Computed values

clean monoclinic ZrO$_2$($\bar{1}$11) slab, Cl atom (bonded to Mo; Cl-Mo 2.28 Å) of intact adsorbed MoOCl4, adsorbate coverage of 0.75 per nm² / HSE06 ΔSCF on r²SCAN+rVV10 geometries (remark: its lab check passed, but had no case like this; partly dissociated, with a bond stretched by over 18%) / Cl 2p3/2 binding energy (referenced to the vacuum level of the adsorbate-free surface, calibrated to one measured line): 204.17 eV
Ta substituting for Ti at the (113) twin boundary in C54 TiSi2, 2.79 solute atoms per nm², with a the shortest axis and c the longest / r²SCAN + Landauer transport (remark: this method missed its lab check on pure metals' clean boundaries; the solute hardly binds there; the solute's site lies off the boundary plane; may not be converged) / solute-induced increase in specific grain boundary resistance: 0.24 fΩ m² / resistance-area product: 1.91 fΩ m² / mean electron reflection probability: 53.4 % / areal Landauer conductance: 0.2795 ×10¹⁵ S/m²
aqueous reaction [Ge(OH)$_5$]⁻ + C$_2$H$_6$O$_2$ → [Ge(C$_2$H$_4$O$_2$)(OH)$_3$]⁻ + 2 H$_2$O, ligand, in any protonation state: ethylene glycol / DLPNO-CCSD(T)/CBS//B3LYP-D4 plus ωB97M-V/SMD solvation with no outer waters (remark: not checked against measurements, and ωB97M-V/SMD's mean absolute error on binding constants is 9.3 log units) / log K at 25 °C: 3.7
Q³ α-cristobalite SiO$_2$(101) surface (4.9 SiOH nm⁻²), band of the Hf-Cl stretch of Cl bonded to Hf (mixed with the motion of the slab's own bonds; 3 modes per cell) at the reacting site after the step Al-O-H* + HfCl4 → Al-O-HfCl3* + HCl (earlier: AlMe3 monomer binds at O-H and loses Me as CH4, then H2O replaces the grafted group's Me with OH, releasing CH4 (twice)), 1.6 nm² surface cell / r²SCAN+rVV10 (remark: the product may have lower forms; less sure, as it couples to atoms that were held) / assigned motion's contribution to the vibrational band: 57 %
non-crystalline In-Ga oxide of metal composition In:Ga = 2:1, O atom (of a hydroxyl; neighbours In at 2.23 Å (which has 6 O), In at 2.26 Å (5 O); H at 0.971 Å; 0.97 Å from the defect) at interstitial H (charge +1; as a hydroxyl; nearest metals In at 2.6 Å, In at 2.6 Å, In at 2.8 Å, Ga at 2.8 Å and Ga at 3.0 Å), 1 eV broadening, energies calibrated against the measured ZnO peak / LAK with a full core hole on r²SCAN geometries (remark: such values missed their lab check; a learned potential made the glass) / O K-edge XANES onset energy at σ = 0.25 Mb: 532.77 eV / centre of gravity of the oxygen K-edge X-ray absorption spectrum over 528–548 eV: 538.78 eV / X-ray absorption peak energy E$_p$ (O K edge, 1st of 3 peaks): 535.2 eV / O K-edge XAS peak position (peak 2 of 3): 538.8 eV / O K-edge absorption peak energy (3rd of 3 peaks): 546.2 eV
dissociation of adsorbed MoOCl$_4$ into MoOCl$_3$* and Cl* on Si-terminated MoSi$_2$(112) (tetragonal phase) bearing 6.5 CH$_3$ per nm², supercell area of 1.24 nm² / RPBE//rev-vdW-DF2 (remark: the layer has a lower arrangement that the search missed; the barrier may be too high, as the path starts above the reactants' lowest state; the surface itself rearranges; the layer rearranges into a higher form than its reference, and a lower one may exist; may include a further rebuilding of the surface; any barrier to entering the layer is left out) / transition-state level on the energy profile, with the gas-phase reactant as zero: 2.33 eV
a-In-Ga-Zn-O (In:Ga:Zn = 4:2:3) containing an F_i defect, average over sites / r²SCAN + transition-state theory (remark: a learned potential made the glass; not checked against measurements; a lower hop is often missed; one hop doesn't show how mobile it is) / log10 ν for the lowest-barrier F move to another site, ν in s⁻¹, q = -1, at 100 °C: -3.5 / log10 ν for the lowest-barrier F move to another site, ν in s⁻¹, q = -1, at 250 °C: 1.2 / log10 ν for the lowest-barrier F move to another site, ν in s⁻¹, q = -1, at 400 °C: 3.9
dititanium nitride (Ti$_2$N) (P4$_2$/mnm, no. 136), Fe diffusing by the vacancy mechanism, substitutional on the Ti site, paired with a Ti vacancy, chemical potentials limited by the elemental phases or spontaneous vacancy formation, competing compounds neglected / r2SCAN (remark: this method missed its lab check; diffusion in real samples may be far faster) / diffusion activation energy at the equilibrium vacancy concentration under Ti-rich conditions: 5.86 eV / diffusion activation energy at the equilibrium vacancy concentration under N-rich conditions: 3.66 eV
amorphous 2:1:1 indium-gallium-zinc oxide, H atom (neighbours Ga at 1.63 Å (which has 4 O), Zn at 1.91 Å (4 O); nearest O at 2.35 and 2.44 Å) at an O vacancy with one H 3.2 Å away (charge 0; as H on metal; the missing O was bonded to 2 Ga and 1 Zn; the metals nearest to the vacant site are Ga at 1.8 Å, In at 1.9 Å, Zn at 1.9 Å, Ga at 3.2 Å and Ga at 3.3 Å) / r2SCAN (remark: not checked against measurements; a learned potential made the glass; this form is never the stable one in HSE06) / isotropic hyperfine coupling a$_{iso}$(¹H): 7.4 MHz / smallest-magnitude principal value of the ¹H hyperfine tensor: 6.0 MHz / middle eigenvalue of the ¹H hyperfine matrix (ordered by magnitude): 6.7 MHz / largest-magnitude principal value of the ¹H hyperfine tensor: 9.5 MHz
lone Si atom on free-standing monolayer h-BN with a four-atom defect hole consisting of one N site and its three neighbouring sites / r²SCAN+rVV10 (remark: r2SCAN+rVV10 missed the one such barrier measured; the atom falls into the opening, which then holds it; leaving the opening costs more) / activation energy for crossing the sheet from the site where it lands: 0.00 eV
β-silicon carbide, Co interstitial defect (Co$_{i}$), q = +1, 2 unpaired spins / HSE06 (partly with r²SCAN force constants) + T-matrix (remark: not checked against measurements; the defect's scattering is probably a little low; a charged defect's resonance can depend on the cell's size; leaves out scattering by the defect's spin or reorientation; from a small supercell, whose images affect the defect strongly) / lowest phonon resonance frequency (sharp or broad resonance) in the scattering phase shifts: 4.4 THz
Si(110), with one F on each top Si atom, etch step (*Si)SiF3 + Br(g) → *Si• + SiBrF3(g) (Br• breaking the last Si-Si back bond; once the site has reacted with 2 F2), 1.25 nm² cell / RPBE//r²SCAN+rVV10 (remark: r2SCAN+rVV10 missed its lab check on barriers; a lower path may exist; semilocal DFT tends to lower or remove radicals' barriers) / activation energy from the adsorbed state: 0.53 eV / reverse activation energy from the adsorbed products: 4.00 eV / max_(i<j) (E$_j$ − E$_i$) along the reaction path, including desorption: 0.58 eV
P42/nmc-phase Hf$_{0.5}$Zr$_{0.5}$O$_2$ whose cation sites are 12.5% Sc and whose O sites are 3.12% vacant, the vacancies compensating the dopant, lattice-matched to the polar phase's (111) plane under +2% biaxial strain, own minimum-energy orientation, cation disorder from a single Hf$_{14}$Zr$_{14}$Sc$_4$O$_{62}$ SQS / PBEsol (remark: the same calculation in r2SCAN+rVV10 missed its lab check; the polar phase is strongly distorted; the tetragonal cell is distorted, and is tetragonal only on average) / relative energy with respect to the ferroelectric Pca2_1 film: -16.2 meV per formula unit
CH$_3$OH* → CH$_2$OH* + H* step on a η2-CuAl(001) slab with Al/Cu termination, Miller indices referred to axes b < c < a / optB88-vdW//rev-vdW-DF2 (remark: not checked against measurements) / surface reaction energy ΔE, each adsorbate in its own cell: -0.17 eV
amorphous 5:1:3 indium-gallium-zinc oxide, In atom (with a share of the trapped electrons; neighbours O at 2.10, 2.24, 2.25 and 2.33 Å; nearest metal Zn at 2.58 Å; 2.61 Å from the defect) at interstitial H (charge -1; as a hydroxyl; nearest metals In at 2.5 Å, In at 2.6 Å, In at 2.6 Å, Ga at 2.7 Å and Zn at 3.0 Å) / HSE06 ΔSCF on r²SCAN geometries (remark: not checked against measurements; a learned potential made the glass; it may ionize in a larger cell; metals trap two of the electrons, and in HSE06 such forms are almost never as stable as charge +1; without the cell's charged background, about 0.2 eV higher per unit of positive charge) / ΔE$_B$(In 3d) with respect to the pristine-film In average: -0.41 eV
elementary step CH$_3$CH$_2$I* → C$_2$H$_5$* + I* on O-covered Ru(0001) with 9.8 preadsorbed O atoms per nm², supercell area of 1.02 nm² / harmonic transition-state theory on optB88-vdW//rev-vdW-DF2 (remark: the same calculation in rev-vdW-DF2 missed its lab check on clean surfaces' barriers; the layer rearranges into a higher form than its reference, and a lower one may exist; a structure isn't fully relaxed) / log10 of the site-normalized backward rate constant in s⁻¹ at unit coverages, 300 °C: 4.6